Relaxed structures from a DFT study of interstitial O next to interstitial O in La2O3 (P-3m1); at a 6-fold site of O

They can include metastable forms, forms that only their symmetry keeps from distorting, and reference structures, such as a clean host or a free molecule. Many lattices were held, and may come from another functional. Learned potentials proposed many of the starting structures, and made any amorphous part.

A supercell with the defect (28 La and 44 O atoms, charge -2), relaxed in r2SCAN:
72
Lattice="9.8381 -3.408 0 1.9676 -10.224 -6.127 -1.9676 10.224 -6.127" pbc="T T T"
O 9.769 -3.406 -12.141
La 7.845 -4.527 -10.753
La 1.946 -1.115 -10.775
La 5.924 -1.141 -10.798
La -0.012 2.258 -10.766
O 9.833 -5.667 -10.099
O 7.861 -2.262 -10.074
O 3.935 -2.243 -10.137
O 1.97 1.135 -10.08
O 5.867 1.122 -10.072
O 3.95 -4.552 -8.414
O 5.923 -1.121 -8.356
O 9.864 -7.956 -8.252
O 7.872 -4.523 -8.324
O 1.958 -1.138 -8.307
O 3.921 2.248 -8.298
O 7.843 2.243 -8.288
O 0.006 2.265 -8.32
O 5.979 -7.761 -8.204
La 7.808 -9.153 -7.726
La 1.977 -5.803 -7.736
La 9.801 -5.661 -7.653
La 3.985 -2.237 -7.713
La 5.888 -5.57 -7.639
La 7.861 -2.245 -7.624
La 1.953 1.14 -7.62
La 5.891 1.119 -7.602
La 0.014 4.539 -7.643
La 3.889 4.503 -7.59
La 7.78 4.491 -7.589
O 2.447 -3.74 -6.509
O 1.934 3.449 -6.26
O 5.895 -3.405 -6.212
O 9.766 -3.359 -6.151
O 3.971 -0.007 -6.17
O 7.886 -0.016 -6.211
O 5.889 3.365 -6.153
O 9.88 -10.252 -6.081
O 5.907 -10.178 -6.091
O 3.928 -6.83 -6.129
O -0.016 6.778 -6.081
O 7.914 -6.756 -6.03
O 3.956 6.786 -6.03
O 1.468 -2.998 -5.724
La -0.118 2.261 -4.678
La 1.992 5.686 -4.679
La 5.905 -7.966 -4.63
La 9.765 -7.956 -4.573
La 3.955 -4.643 -4.591
La 7.881 -4.561 -4.593
La 7.948 2.316 -4.633
La 5.758 -1.1 -4.503
La 3.987 2.172 -4.515
La 2.054 -0.984 -4.408
O 1.855 1.327 -4.064
O 1.949 -5.677 -3.951
O 3.89 -2.445 -4.033
O 7.8 -2.285 -3.961
O 6.087 1.183 -4.014
O 0.007 4.504 -3.998
O 3.938 4.513 -4.01
O 5.912 -5.713 -3.931
O 9.793 -5.628 -3.842
O 3.918 0.006 -3.047
O 0.024 2.177 -2.188
O 7.812 -4.57 -2.123
O 3.943 -4.513 -2.128
O 1.805 -1.175 -1.98
O 6.033 -1.235 -2.037
La 3.919 -2.152 -1.587
La 2.132 1.127 -1.591
La 7.937 -2.339 -1.481

A supercell with the defect (28 La and 44 O atoms, charge -2), relaxed in HSE06:
72
Lattice="9.8381 -3.408 0 1.9676 -10.224 -6.127 -1.9676 10.224 -6.127" pbc="T T T"
O 9.746 -3.411 -12.131
La 1.934 -1.117 -10.76
La 5.925 -1.143 -10.785
La -0.022 2.258 -10.763
La 7.839 -4.521 -10.749
O 9.827 -5.669 -10.092
O 7.856 -2.26 -10.067
O 3.927 -2.239 -10.138
O 1.966 1.134 -10.084
O 5.868 1.127 -10.076
O 3.954 -4.548 -8.426
O 5.917 -1.12 -8.353
O 7.863 -4.522 -8.335
O 1.953 -1.138 -8.305
O 3.917 2.243 -8.296
O 7.841 2.249 -8.297
O 0.005 2.265 -8.338
O 9.868 -7.955 -8.246
O 5.987 -7.767 -8.214
La 7.805 -9.164 -7.736
La 1.986 -5.793 -7.74
La 9.786 -5.656 -7.66
La 5.886 -5.572 -7.657
La 3.983 -2.241 -7.725
La 0.012 4.535 -7.652
La 7.864 -2.243 -7.629
La 1.943 1.146 -7.635
La 5.893 1.121 -7.612
La 3.884 4.498 -7.594
La 7.774 4.492 -7.596
O 2.46 -3.734 -6.484
O 1.917 3.451 -6.28
O 5.895 -3.423 -6.216
O 9.744 -3.34 -6.165
O 3.985 -0.012 -6.16
O 7.91 -0.018 -6.223
O 5.9 3.35 -6.165
O 9.88 -10.271 -6.08
O 5.905 -10.166 -6.102
O 3.943 -6.82 -6.13
O -0.034 6.772 -6.069
O 7.919 -6.732 -6.02
O 3.957 6.789 -6.01
O 1.47 -3.002 -5.751
La -0.118 2.261 -4.664
La 1.992 5.688 -4.676
La 5.902 -7.967 -4.619
La 9.764 -7.94 -4.563
La 3.959 -4.647 -4.577
La 7.873 -4.561 -4.579
La 7.952 2.317 -4.619
La 5.748 -1.101 -4.493
La 3.992 2.155 -4.508
La 2.057 -0.994 -4.403
O 1.856 1.315 -4.069
O 1.949 -5.672 -3.957
O 3.888 -2.447 -4.021
O 7.801 -2.281 -3.955
O 6.091 1.174 -4.008
O 0.008 4.505 -3.988
O 3.933 4.503 -4.023
O 5.91 -5.718 -3.916
O 9.789 -5.622 -3.839
O 3.916 0.002 -3.051
O 0.029 2.184 -2.182
O 7.807 -4.567 -2.116
O 3.944 -4.512 -2.123
O 1.805 -1.174 -1.985
O 6.024 -1.24 -2.041
La 3.915 -2.146 -1.594
La 2.143 1.125 -1.605
La 7.939 -2.333 -1.49

A supercell with the defect (28 La and 44 O atoms, charge -2), relaxed in PBEsol:
72
Lattice="9.8381 -3.408 0 1.9676 -10.224 -6.127 -1.9676 10.224 -6.127" pbc="T T T"
O 9.735 -3.421 -12.123
La 1.935 -1.118 -10.759
La 5.93 -1.144 -10.784
La -0.027 2.253 -10.765
La 7.842 -4.523 -10.745
O 9.831 -5.67 -10.079
O 7.857 -2.267 -10.056
O 3.93 -2.238 -10.131
O 1.966 1.136 -10.086
O 5.866 1.124 -10.07
O 3.947 -4.543 -8.421
O 5.922 -1.118 -8.355
O 7.87 -4.53 -8.327
O 1.956 -1.132 -8.307
O 3.92 2.247 -8.306
O 7.842 2.249 -8.301
O 0.003 2.263 -8.344
O 9.866 -7.96 -8.243
O 5.99 -7.768 -8.216
La 7.804 -9.168 -7.734
La 1.987 -5.797 -7.739
La 9.799 -5.658 -7.654
La 5.883 -5.568 -7.652
La 3.987 -2.237 -7.721
La 0.009 4.528 -7.652
La 7.864 -2.248 -7.625
La 5.892 1.122 -7.612
La 1.944 1.153 -7.638
La 3.878 4.499 -7.598
La 7.772 4.491 -7.597
O 2.455 -3.732 -6.506
O 1.919 3.448 -6.3
O 5.89 -3.42 -6.232
O 9.751 -3.331 -6.164
O 3.993 -0.004 -6.157
O 7.918 -0.015 -6.227
O 5.903 3.352 -6.165
O 9.873 -10.292 -6.073
O 5.906 -10.168 -6.108
O 3.94 -6.811 -6.136
O -0.036 6.782 -6.055
O 7.913 -6.738 -5.999
O 3.961 6.787 -6.006
O 1.466 -3.002 -5.725
La -0.12 2.257 -4.665
La 1.992 5.696 -4.674
La 5.905 -7.963 -4.623
La 9.76 -7.945 -4.564
La 3.946 -4.646 -4.583
La 7.871 -4.568 -4.585
La 7.956 2.319 -4.618
La 5.75 -1.099 -4.496
La 3.997 2.159 -4.508
La 2.059 -0.986 -4.405
O 1.862 1.324 -4.058
O 1.943 -5.68 -3.955
O 3.89 -2.441 -4.023
O 7.799 -2.285 -3.957
O 6.09 1.174 -4.002
O 0.012 4.503 -3.987
O 3.927 4.508 -4.012
O 5.9 -5.712 -3.918
O 9.794 -5.624 -3.847
O 3.917 0.004 -3.05
O 0.026 2.179 -2.185
O 7.807 -4.573 -2.13
O 3.936 -4.508 -2.129
O 6.023 -1.241 -2.053
O 1.804 -1.17 -1.992
La 3.913 -2.143 -1.596
La 2.146 1.128 -1.602
La 7.936 -2.339 -1.491

A supercell with the defect (28 La and 44 O atoms, charge -2), relaxed in RPBE:
72
Lattice="9.8381 -3.408 0 1.9676 -10.224 -6.127 -1.9676 10.224 -6.127" pbc="T T T"
O 9.768 -3.4 -12.14
La 7.841 -4.523 -10.757
La 1.942 -1.112 -10.778
La 5.924 -1.14 -10.801
La -0.012 2.259 -10.769
O 9.829 -5.665 -10.105
O 7.86 -2.259 -10.078
O 3.932 -2.237 -10.142
O 1.97 1.137 -10.084
O 5.867 1.122 -10.073
O 3.952 -4.549 -8.419
O 5.924 -1.12 -8.356
O 9.866 -7.953 -8.253
O 7.866 -4.522 -8.33
O 1.955 -1.136 -8.308
O 3.921 2.243 -8.294
O 7.845 2.24 -8.283
O 0.006 2.262 -8.321
O 5.984 -7.757 -8.203
La 7.814 -9.15 -7.726
La 1.977 -5.801 -7.736
La 9.794 -5.656 -7.657
La 3.986 -2.23 -7.717
La 5.885 -5.565 -7.638
La 7.86 -2.244 -7.622
La 1.951 1.14 -7.618
La 5.891 1.118 -7.598
La 0.017 4.535 -7.641
La 3.889 4.495 -7.585
La 7.777 4.488 -7.587
O 2.464 -3.74 -6.503
O 1.934 3.444 -6.267
O 5.9 -3.407 -6.212
O 9.759 -3.36 -6.154
O 3.973 -0.018 -6.173
O 7.888 -0.026 -6.211
O 5.888 3.359 -6.158
O 5.907 -10.17 -6.089
O 9.883 -10.24 -6.081
O 3.931 -6.826 -6.129
O -0.015 6.775 -6.076
O 7.918 -6.754 -6.029
O 3.952 6.791 -6.025
O 1.456 -2.997 -5.73
La -0.122 2.26 -4.679
La 1.992 5.69 -4.683
La 5.907 -7.967 -4.632
La 9.764 -7.959 -4.571
La 3.959 -4.65 -4.585
La 7.882 -4.564 -4.594
La 7.953 2.318 -4.635
La 5.76 -1.105 -4.505
La 3.989 2.172 -4.517
La 2.056 -0.985 -4.407
O 1.853 1.328 -4.071
O 3.893 -2.45 -4.028
O 7.799 -2.287 -3.96
O 6.092 1.181 -4.019
O 0.008 4.502 -4
O 3.936 4.51 -4.021
O 1.951 -5.677 -3.949
O 5.916 -5.717 -3.928
O 9.793 -5.626 -3.84
O 3.917 0.006 -3.049
O 0.026 2.178 -2.182
O 7.811 -4.57 -2.116
O 3.946 -4.513 -2.12
O 1.804 -1.175 -1.972
O 6.036 -1.235 -2.031
La 3.92 -2.155 -1.583
La 2.134 1.13 -1.588
La 7.941 -2.34 -1.479
